Simulation summary

tellurium, slab model of the (0001) surface, approx. thickness 12 Å, Se instead of the outermost Te by r2SCAN+D3(BJ) (remark: doubtful) → density of states within about 0.2 eV of the Fermi level 0.070 states/eV per atom
hcp silver(0001) surface [P6$_{3}$/mmc, hexagonal], 4.8 Å thin film by SCC-DFTB (tight binding) → density of states within about 0.2 eV of the Fermi level 0.345 states/eV per atom
AgAl intermetallic [R$\bar{3}$m, rhombohedral], (10$\bar{1}$1) surface, 5.1 Å thin film by DFT-LDA (remark: doubtful) → density of states within about 0.2 eV of the Fermi level 0.359 states/eV per atom
InB$_{2}$P$_{3}$ [Imm2, orthorhombic] by DFT-LDA → density of states within about 0.2 eV of the Fermi level 0.056 states/eV per atom
MnP-type nickel monosilicide(001) surface [Pnma, orthorhombic], 8.3 Å thin film by DFT (PBEsol) → density of states within about 0.2 eV of the Fermi level 0.437 states/eV per atom
hafnium zirconium nitride HfZr$_{3}$N$_{4}$ [P$\bar{6}$m2, hexagonal], (11$\bar{2}$0) surface, 6.3 Å thin film by DFT (PBEsol) → density of states within about 0.2 eV of the Fermi level 0.628 states/eV per atom
MoRu intermetallic [P$\bar{6}$m2, hexagonal], (11$\bar{2}$0) surface, 8.2 Å thin film by DFT (PBEsol) → density of states within about 0.2 eV of the Fermi level 0.977 states/eV per atom
C11b tungsten disilicide(100) surface, 8.1 Å thin film by WC → density of states within about 0.2 eV of the Fermi level 0.584 states/eV per atom